DFT results

Measurements on Bi (amorphous) find an electron–phonon coupling constant of 2.46 (tunnelling) and a superconducting temperature of 6.11 K.
Q: What does PBEsol with spin–orbit coupling give for Bi-IV?
A: The dimensionless electron–phonon coupling (EPC) strength λ is 2.27, the percentage of the electron-phonon coupling constant λ from the three lowest branches is 35 %, the Tc is 7.6 K, the superconducting critical temperature Tc (anisotropic calculation) is 7.6 K, the McMillan Tc is 6.1 K and the Allen–Dynes Tc is 7.5 K.

Q: What does PBEsol with spin–orbit coupling give for Au2 Sc1 (space group I4/mmm)?
A: The dimensionless electron–phonon coupling (EPC) strength λ is 0.18, the percentage of the electron-phonon coupling constant λ from the three lowest branches is 47 %, the Tc is 0.00 K, the superconducting critical temperature Tc (anisotropic calculation) is 0.00 K, the γ (with electron-phonon mass enhancement) is 2.9 mJ/(K² mol of formula units) and the N_↑(EF) + N_↓(EF) is 0.35 per eV per atom.

Q: What does DFT (r2SCAN) give for BaZnIn2Sn (space group I4mm)?
A: The dimensionless electron–phonon coupling (EPC) strength λ is 0.30, the percentage of the electron-phonon coupling constant λ from the three lowest branches is 33 %, the Tc is 0.00 K, the superconducting critical temperature Tc (anisotropic calculation) is 0.00 K, the γ (with electron-phonon mass enhancement) is 3.2 mJ/(K² mol of formula units) and the N_↑(EF) + N_↓(EF) is 0.21 per eV per atom.

Task: estimate the DFT (r2SCAN) result for CuGeAsTe (space group R3m).
Answer: dimensionless electron–phonon coupling (EPC) strength λ 0.27, percentage of the electron-phonon coupling constant λ from the three lowest branches 42 %, Tc 0.00 K, superconducting critical temperature Tc (anisotropic calculation) 0.00 K, γ (with electron-phonon mass enhancement) 2.8 mJ/(K² mol of formula units) and N_↑(EF) + N_↓(EF) 0.24 per eV per atom

Q: What does PBEsol with spin–orbit coupling give for Heusler YAu2In?
A: The dimensionless electron–phonon coupling (EPC) strength λ is 0.81, the percentage of the electron-phonon coupling constant λ from the three lowest branches is 67 %, the Tc is 2.0 K, the superconducting critical temperature Tc (anisotropic calculation) is 2.2 K, the McMillan Tc is 2.3 K and the Allen–Dynes Tc is 2.4 K.

Q: What does DFT (r2SCAN) give for B2 Rh5 Sc2 Si1 (space group P4/mbm)?
A: The dimensionless electron–phonon coupling (EPC) strength λ is 0.27, the percentage of the electron-phonon coupling constant λ from the three lowest branches is 26 %, the Tc is 0.00 K, the superconducting critical temperature Tc (anisotropic calculation) is 0.00 K, the γ (with electron-phonon mass enhancement) is 5.8 mJ/(K² mol of formula units) and the N_↑(EF) + N_↓(EF) is 0.19 per eV per atom.

Q: What does DFT (r2SCAN) give for Pd1 Si2 Y3 Zn3 (space group P-62m)?
A: The dimensionless electron–phonon coupling (EPC) strength λ is 0.43, the percentage of the electron-phonon coupling constant λ from the three lowest branches is 24 %, the Tc is 0.46 K, the superconducting critical temperature Tc (anisotropic calculation) is 0.69 K, the McMillan Tc is 0.55 K and the Allen–Dynes Tc is 0.56 K.

Task: estimate the DFT (r2SCAN) result for CsCl-type YRh.
Answer: dimensionless electron–phonon coupling (EPC) strength λ 0.10, percentage of the electron-phonon coupling constant λ from the three lowest branches 64 %, Tc 0.00 K, superconducting critical temperature Tc (anisotropic calculation) 0.00 K, γ (with electron-phonon mass enhancement) 2.4 mJ/(K² mol of formula units) and N_↑(EF) + N_↓(EF) 0.46 per eV per atom